Sm3Ni6Sb5 (Pmmn) | r2SCAN+rVV10 | plasma frequency along the direction where it is highest: 3.68 eV | ratio of the largest to the intermediate principal plasma frequency: 1.5
W3O6(P2O7) (P-62m) | r2SCAN+rVV10 | plasma frequency along the direction where it is highest: 4.82 eV | ratio of the largest to the intermediate principal plasma frequency: 14.6
erbium monosilicide (Pnma) | r2SCAN+rVV10 | plasma frequency along the direction where it is highest: 5.49 eV | ratio of the largest to the intermediate principal plasma frequency: 2.0
NbNiTe5 (Cmcm) | r2SCAN+rVV10 | plasma frequency along the direction where it is highest: 4.05 eV | ratio of the largest to the intermediate principal plasma frequency: 1.5